With DFT-r2SCAN, we obtain for Pt2NiPdAu2Ga2 (No. 99) an average volume per atom of 15 Å³/atom.